{"formula": "HfSSe on MoTe2", "xc": "r²SCAN+rVV10 with HSE06 band edges", "conduction-band edge of HfSSe above that of MoTe2 [eV]": -0.985}
{"formula": "bilayer with antimony telluride on top of W0.5Mo0.5Se2", "xc": "r²SCAN+rVV10 with HSE06 band edges", "conduction-band edge of Sb2Te3 above that of W0.5Mo0.5Se2 [eV]": -0.757}
{"formula": "bilayer with W0.5Mo0.5S2 on top of zirconium diselenide", "xc": "r²SCAN+rVV10 with HSE06 band edges", "conduction-band edge of W0.5Mo0.5S2 above that of ZrSe2 [eV]": 0.896}
{"formula": "PtSTe on ZrSeS", "xc": "r²SCAN+rVV10 with HSE06 band edges", "remark": "unreliable, as it has next to no gap", "conduction-band edge of PtSTe above that of ZrSeS [eV]": 0.920}